Calculated properties

| Crystal | Case | Method | Remark | Result |
|---|---|---|---|---|
| CHOH adsorbed on Ir(111) | - | optB88-vdW//rev-vdW-DF2 | the same calculation in rev-vdW-DF2 missed its lab check | formation energy (against CH4(g), H2O(g) and H2(g)) 0.92 eV |
| CH2C* on Mo(110) | - | rev-vdW-DF2 | this method missed its lab check; some starts fell apart, so it may be short-lived | formation energy (against CH4(g) and H2(g)) 1.28 eV |
| O_i in a-In-Ga-O (In:Ga = 1:5) | at a site where it rests at charge 0 as a peroxide ion, with O bonded to Ga at 1.88 Å, In at 2.13 Å, and O bonded to Ga at 1.96 Å, Ga at 1.98 Å, Fermi level at the conduction band minimum, against ½O2 | HISS | a learned potential made the glass; not checked against measurements, and a related check on crystals missed; one site in one model | formation energy (charge 0) 0.91 eV; formation energy (charge -2) -2.58 eV |
| O2 as a molecular interstitial in an amorphous InGaZnO4 matrix | vs. gas-phase O2, Fermi level set to the CB edge, site by a void, relaxed structure for q = 0: triplet O2, zero metal coordination on each O | DD-PBE0 | a learned potential made the glass; not checked against measurements, and a related check on crystals missed; without dispersion; one site in one model | formation energy (charge 0) 1.13 eV; formation energy (charge -1) -0.37 eV; formation energy (charge -2) -0.91 eV |
| Co(CH2CHCH2)(CO) adsorbed on CoSi(100) exposing both Co and Si atoms | - | optB88-vdW//rev-vdW-DF2 | the same calculation in rev-vdW-DF2 missed its lab check | formation energy (against Co(s), CH4(g), H2O(g) and H2(g)) 3.12 eV |
| fluorine interstitial in a-In2O3 | site occupied as fluoride at defect charge -1, In cations 2.20, 2.23 and 2.25 Å from F, electron chemical potential at the CBM, ½F2 reference state | r²SCAN | a learned potential made the glass; not checked against measurements; one site in one model | formation energy (charge -1) -2.94 eV |
| CH2C(O)CHCO adsorbed on Ru(0001) | - | r2SCAN+rVV10//rev-vdW-DF2 | the same calculation in rev-vdW-DF2 missed its lab check | formation energy (against CH4(g), H2O(g) and H2(g)) 3.94 eV |
| interstitial H near the interface of SiO2 on Si0.75Ge0.25(110) strained to Si | 0.6 Å into the Si0.75Ge0.25 from interface 2, bonded to 1 O at charge +1, bonded to 1 Si at charge -1, Fermi level at the VBM of Si0.75Ge0.25, against H2 molecules | r²SCAN | one site in one model; not checked against measurements | formation energy (charge 0) 1.40 eV; formation energy (charge -1) 1.47 eV |
| N_O in amorphous In-Ga-Zn-O (In:Ga:Zn = 1:4:1) | on a threefold O site with Ga neighbors at 1.85, 1.91 and 2.01 Å in the pristine host, Fermi energy at the conduction band edge, with respect to ½N2 and ½O2 | HSE06 (relaxed in HSE06) | a learned potential made the glass; not checked against measurements, and a related check on crystals missed; one site in one model | formation energy (charge +1) 4.76 eV; formation energy (charge 0) 4.38 eV; formation energy (charge -1) 3.43 eV |
| N on O's site in amorphous In-Ga-Zn oxide (In:Ga:Zn = 3:2:1) | at an O site originally bonded to In at 2.08 Å, In at 2.13 Å, In at 2.27 Å, Fermi level at the conduction band minimum, against ½N2 and ½O2 | HISS | a learned potential made the glass; not checked against measurements, and a related check on crystals missed; one site in one model | formation energy (charge +1) 5.56 eV; formation energy (charge -1) 3.43 eV |
| adsorbed Ru(CO) on Al-terminated RuAl(100) | - | r2SCAN+rVV10//rev-vdW-DF2 | the same calculation in rev-vdW-DF2 missed its lab check | formation energy (against Ru(s), CH4(g), H2O(g) and H2(g)) 2.55 eV |
| CCC adsorbate on PtSi(011) with Si termination, indexed with axes b < a < c | - | RPBE//rev-vdW-DF2 | the same calculation in rev-vdW-DF2 missed its lab check; the surface itself rearranges | formation energy (against CH4(g) and H2(g)) 7.41 eV |
| CH3C/TiSi(210) (Si termination, lattice parameters b < c < a) | - | rev-vdW-DF2 | this method missed its lab check | formation energy (against CH4(g) and H2(g)) 1.65 eV |
| oxygen vacancy near the a-ZrO2/a-Al2O3 interface | depth 3.1 Å from interface 2 into amorphous ZrO2, site bonded to 2 Zr, E_F at VBM(a-ZrO2), relative to gas-phase O2 molecules | HISS | one site in one model; a lower structure may be missing; not checked against measurements | formation energy (charge +2) -2.62 eV |
| CH2CHCH2NC on Ni-terminated δ-Ni2Si(100), indexed with b < a < c | - | rev-vdW-DF2 | this method missed its lab check | formation energy (against CH4(g), NH3(g) and H2(g)) 4.22 eV |
| N on O's site in amorphous In-Ga-Zn oxide (In:Ga:Zn = 2:1:2) | at an O site originally bonded to Ga at 1.80 Å, Zn at 1.96 Å, In at 2.10 Å, Fermi level at the conduction band minimum, against ½N2 and ½O2 | r²SCAN | a learned potential made the glass; not checked against measurements, and a related check on crystals missed; one site in one model | formation energy (charge +1) 5.76 eV; formation energy (charge -1) 4.36 eV |